When MgZnSn$_2$As$_4$ (#82) is calculated with PET-OMat-S (machine-learned potential), the frequency of the lowest Γ-point optical mode (negative values denote imaginary frequencies) is 57.16 cm^-1, the κ$_l$,avg (300 K) is 9.015 W m⁻¹ K⁻¹, the phonon thermal conductivity perpendicular to the c-axis at 300 K is 8.853 W m⁻¹ K⁻¹, the lattice thermal conductivity parallel to c (300 K) is 9.337 W m⁻¹ K⁻¹ and the average lattice thermal conductivity of the isotopically pure crystal at 300 K is 9.207 W m⁻¹ K⁻¹.

We ran WC on Mn$_6$N (#162) (+0.8% biaxial strain parallel to (0001)) and found that its DOS within ~0.2 eV of E$_F$ is 1.081 states/eV per atom.

We ran r²SCAN on B-tantalum pentoxide (at a pressure of 6 GPa) and found that its calculated bandgap energy is 3.80 eV. In experiments on Ta2O5 (phase not stated), the band gap is 4.0 eV (n-type).

When Y$_4$AsBiSb$_2$ (#65) (-1.2% biaxial strain parallel to (001)) is calculated with HSE, the frequency of the lowest Γ-point optical mode (negative values denote imaginary frequencies) is 64.56 cm^-1.

When theta-alumina (-1.5% [010] uniaxial strain, lateral dimensions fixed) is calculated with r²SCAN, the static dielectric constant ε$_0$ is 8.1. Experiment gives unstrained Al2O3 (α, R-3c) a static permittivity of 10 (ceramic).

When SnGe$_9$ (#8) is calculated with MACE-MPA-0 (machine-learned potential), the bulk modulus is 67 GPa.

We ran SevenNet-l3i5 (machine-learned potential) on Zr3TiO8 (P-43m) (-1.6% biaxial strain in the (001) plane) and found that its ΔE vs. the undeformed cell is 6.403 meV per atom and its mean in-plane stress σ$_∥$ (positive = tensile) is -5.741 GPa.

When Ag$_2$InGaSe$_4$ (#121) is calculated with r²SCAN (remark: doubtful), the lattice thermal conductivity parallel to c (300 K) is 0.817 W m⁻¹ K⁻¹.

When TiW$_6$Ga (#38) is calculated with r²SCAN+SOC, the volume per atom is 15.8 Å³/atom.

We ran PET-OMat-S (machine-learned potential) on BaCdO$_2$ (#152) and found that its Hill-averaged shear modulus G$_H$ is 16.42 GPa, its Young's modulus (Voigt–Reuss–Hill average) is 45.59 GPa, its elastic constant C$_{11}$ is 97.11 GPa, its elastic constant C$_{12}$ is 68.41 GPa, its elastic constant C$_{13}$ is 49.66 GPa and its elastic constant C$_{33}$ is 86.99 GPa.

When Mg$_4$As$_2$O (#139) is calculated with MACE-MPA-0 (machine-learned potential), the frequency of the lowest Γ-point optical mode (negative values denote imaginary frequencies) is 82.99 cm^-1.

When Ca$_2$NiPd (#225) (fixed Ca$_2$PtPd cell) is calculated with WC, the DOS within ~0.2 eV of E$_F$ is 0.439 states/eV per atom.